r2SCAN+rVV10 run on GeCu₂O₄ (No. 15), Sn dopant on a Ge site (Sn_Ge), 1 of 4 replaced (remark: doubtful: it includes the strain energy of another functional's geometry) finished: energy of substitution = 0.72 eV
rVV10 run on Ti₂PS₂ (No. 166), isolated sheet, 3-layer stack finished: cleavage energy E_cl = 0.50 J/m2
PET-OMat-S+D3(BJ) (machine-learned potential) run on HfPt4S2Se8 (P-3m1), neutral S vacancy, 45-atom cell, from the pure elements finished: formation enthalpy = 2.02 eV
rVV10 run on AlSbSe4 (C2/m), neutral Sb-on-Se antisite (next to 1 Al and 2 Sb), 36-atom cell, from the pure elements finished: formation enthalpy = -0.66 eV
DFT (PBEsol) run on Cd2Zn4S3Se3 (Pm), Cl substituting for Se (site 2 of 3), 1 in 6 finished: energy of substitution = 0.80 eV
HSE06 hybrid DFT run on CuAuRb₂Te₂, (100) slab, roughly 8 angstroms thick, using the ordered phase's crystallographic axes, outermost rubidium atoms replaced by thallium finished: computed band gap = 0.98 eV
DFT-LDA run on LaCa₂N₂ (No. 166), neutral La vacancy defect (Vac_La), 35-atom simulation cell, with respect to the elemental phases (remark: doubtful: it includes the strain energy of another functional's geometry) finished: formation enthalpy = 4.64 eV
r2SCAN meta-GGA run on SnGa₅Ba₅ (No. 187), neutral Sn-on-Ga antisite (Sn_Ga) (4-fold site), simulation box of 33 atoms finished: mean radial shift ⟨Δr⟩ of the defect's first neighbours (negative if inward) = 0.144 Å, max. displacement of host atoms = 0.154 Å
HSE06+D3 run on SnZrSe₄ (No. 13) finished: computed band gap = 0.97 eV
HSE06+D3 run on BiSb₂GaTe₆ (No. 8), isolated sheet, 1 monolayer finished: electron affinity (EA) = 4.28 eV
optB86b-vdW run on TiMoCoAl (F-43m), W substituting for Mo, 1 in 8 (remark: doubtful: it includes the strain energy of another functional's geometry) finished: energy of substitution = 0.24 eV
GAM run on AlFeGe (No. 129), Hg dopant on an Al site (Hg_Al), 1 of 8 replaced finished: near-Fermi-level density of states (DOS, window half-width ≈ 0.4 eV) = 0.753 states/eV per atom, degree of spin polarisation around E_F = -36.09 %, net spin magnetisation per cell = 11.85 μB, highest spin magnetic moment among all atomic sites = 1.903 μB